Simulation summary

| Crystal | Space group | Case | Method | Remark | Result | experiment |
|---|---|---|---|---|---|---|
| Mg3Hg2S5 | I-4m2 | - | hybrid DFT (HSE06) | - | calculated smallest direct gap 1.966 eV; hole mass (harmonic mean over directions) 0.623 m_e | - |
| aluminum monoxycarbide | No. 166 | - | PBEsol0 | - | calculated band gap 2.42 eV | - |
| Pt2S3Se5W2 | No. 6 | - | hybrid DFT (HSE06) | - | calculated band gap 0.00 eV | - |
| AsIn3Se4Zn | No. 1 | ordering with P1 symmetry, 39% of pairs unlike | LAK | doubtful: it includes the strain energy of another functional's geometry | energy relative to the P1 order with 50% unlike pairs 9.925 meV/atom | - |
| Co2Si4TiW | No. 10 | - | DFT (r2SCAN) | - | energy of formation -0.26 eV per atom | - |
| PtZr3 | No. 63 | - | DFT (r2SCAN) | without LO-TO splitting | top optical phonon 213 cm⁻¹ | - |
| BiNb2S6 | No. 12 | (001) in-plane biaxial strain of -1% | r2SCAN-L | - | calculated band gap 0.00 eV | - |
| AcCsSe2 | No. 194 | - | r2SCAN+rVV10 | - | mean electron mass 0.54 electron masses | - |
| Zn3GeS2Se2 | Cmmm | - | PET-OMat-S (machine-learned potential) | - | energy of formation -0.37 eV per atom | - |
| Ba2O5Sc2 | No. 123 | - | hybrid DFT (HSE06) | - | bulk modulus 116 GPa | - |
| Cd5S3SeTe | R3m | at 2 GPa | DFT (r2SCAN) | - | density of states within about 0.2 eV of the Fermi level 0.108 states/eV per atom | - |
| CuNSTi | No. 166 | under 4 GPa pressure | DFT (r2SCAN) | - | lattice constant a 3.471 Å; lattice constant c 28.61 Å; density 5.255 g/cm³; mean distance to the nearest neighbour 2.124 Å; shortest distance from Ti to its first shell of neighbours 1.980 Å; longest distance from Ti to its first shell of neighbours 2.033 Å | - |
| Li3PSe4 | Pmn21 | -0.8% biaxial strain in the (010) plane | hybrid DFT (HSE06) | - | calculated band gap 2.92 eV | - |
| Co2NiPt2 | No. 44 | -2.25% biaxial strain in (001), no Poisson relaxation | EAM (force field) | - | energy relative to the unstrained cell 18.16 meV/atom; mean in-plane stress, positive in tension -10.85 GPa | - |
| YbH4N2 | I41/amd | - | hybrid DFT (HSE06) | - | lattice constant a 5.049 Å; lattice constant c 10.46 Å; density 5.113 g/cm³; mean distance to the nearest neighbour 1.222 Å | a = 5.193, c = 10.419 Å (tetragonal) |
| Hf2IrRu | No. 225 | - | MACE-MPA-0 (machine-learned potential) | - | longitudinal speed of sound in a polycrystal 3.978 km/s; transverse speed of sound in a polycrystal 1.698 km/s; elastic Debye temperature 220.6 K | - |